{"compound": "the reaction COOH* → CO* + OH* on Si-terminated Mo3Si(110)", "method": "RPBE//rev-vdW-DF2", "remark": "not checked against measurements", "reaction energy (each species adsorbed separately) [eV]": -1.26}
{"compound": "the reaction iPr-amd* + CH3CH2OH* → HiPr-amd* + CH3CH2O* on Co(0001)", "system": "HiPr-amd: N,N'-diisopropylacetamidine, iPr-amd: N,N'-diisopropylacetamidinate", "method": "optB88-vdW//rev-vdW-DF2", "remark": "not checked against measurements", "reaction energy (each species adsorbed separately) [eV]": -0.45}
{"compound": "decomposition of I2* to 2 I* on Si-terminated CoSi₂(111)", "method": "optB88-vdW//rev-vdW-DF2", "remark": "not checked against measurements", "reaction energy (each species adsorbed separately) [eV]": -1.59}
{"compound": "the reaction Mo(NH2)F5* → MoF5* + NH2* on Mo/N-terminated β-Mo2N(001)", "method": "r2SCAN+rVV10//rev-vdW-DF2", "remark": "this method puts whole depositions too far uphill; may include the slab's own magnetism", "reaction energy (each species adsorbed separately) [eV]": -1.84}
{"compound": "bond scission of adsorbed SiOH that gives OH* and Si* on molybdenum (111)", "method": "rev-vdW-DF2", "remark": "not checked against measurements", "reaction energy (each species adsorbed separately) [eV]": -0.46}
{"compound": "surface step Ru(C₂H₅)Cl₃* + H* ⟶ RuCl₃* + C₂H₆* on RuAl(100) terminated by Al", "method": "r2SCAN+rVV10//rev-vdW-DF2", "remark": "this method puts whole depositions too far uphill; a bond is so stretched that an adsorbate may be little more than its pieces", "reaction energy (each species adsorbed separately) [eV]": 0.48}
{"compound": "surface reaction Al(N(CH₃)₃)_ad → Al_ad + N(CH₃)₃_ad on the (110) facet of W", "method": "optB88-vdW//rev-vdW-DF2", "remark": "this method puts whole depositions too far uphill", "reaction energy (each species adsorbed separately) [eV]": 0.30}
{"compound": "Ru(0001) with 1.0 Cl per nm² on its terrace", "system": "etch step *RuCl + *Cl → RuCl2(g) (the Ru is an adatom, and takes Cl from the terrace), 1.01 nm² cell", "method": "RPBE//r2SCAN+rVV10", "remark": "not checked against measurements; the open-shell product is less sure", "reaction energy (to the separated products) [eV]": 3.94, "desorption energy of the gaseous product [eV]": 3.58}